| compound | case | functional | remark | stable defect charge from VBM to CBM of amorphous InGaZnO<sub>4</sub> [e] |
|---|---|---|---|---|
| near-interfacial V_O in an amorphous Al<sub>2</sub>O<sub>3</sub>/InGaZnO<sub>4</sub> bilayer, both layers amorphous | layer: amorphous Al<sub>2</sub>O<sub>3</sub>, distance from interface 2: 0.4 Å, bonded atoms: 2 Al + 2 In | r²SCAN | one site in one model; shallow levels aren't counted; includes a wider rearrangement of the stack; a lower structure may be missing | 2 |
| V_O with added F near the a-SiO<sub>2</sub>/a-InGaZnO<sub>4</sub> interface (model 2) | within non-crystalline InGaZnO<sub>4</sub>, 6.6 Å from interface no. 1 | HSE | one site in one model; shallow levels aren't counted | 1 |